{"formula": "decomposition of surface-bound N2O to surface-bound N2 and O on Rh(111) already carrying 9.9 O adatoms per nm²", "case": "1.01 nm² cell", "xc": "rev-vdW-DF2", "remark": "the barrier may be far too high, as the path may not begin at the reactant's lowest pose; the layer rearranges into a higher form than its reference, and a lower one may exist; the search may have missed a lower arrangement of the layer", "N-O distance in the transition state (breaking bond) [Å]": 1.58, "magnitude of the transition state's imaginary frequency (rigid slab) [cm-1]": 538, "net Bader charge on the adsorbate in the transition state [e]": -0.57, "zero-point correction to the forward barrier [eV]": -0.07}